Simulation summary

Crystal & System & Functional & Remark & Adsorption-induced change in the spin magnetic moment of the ferromagnetic slab [μB per molecule] \\
\hline
bare Ni(111) & ordered monolayer of the thiol C11H24S (R-SH → RS* + ½ H2, R = undecyl), 4.81 molecules per nm², 1 per cell & optB88-vdW on rev-vdW-DF2 geometries & not checked against measurements; uncertain by about 0.2 μB & -0.4 \\
Co(0001) (clean surface) & ordered monolayer of the thiol C11H22S (R-SH → RS* + ½ H2, R = undec-10-enyl), 2-molecule cell, 5.44 molecules/nm² & optB88-vdW on rev-vdW-DF2 geometries & not checked against measurements; uncertain by about 0.2 μB & -0.5 \\